DFT results

| Formula | System | Theory | Remark | Shortest bond from adsorbate S to surface Co [Å] |
|---|---|---|---|---|
| atomic sulfur adsorbed on the clean (0001) facet of Co | coverage of 1.19 nm⁻² | r2SCAN+rVV10 | - | 2.19 |
| SOCl2 adsorbed on a bare CoSi2(111) slab with a Si-Co-Si surface trilayer | coverage 0.91 × 10¹⁴ cm⁻², molecular state | rev-vdW-DF2 | at best metastable, as a reacted form is lower in r2SCAN+rVV10 | 2.10 |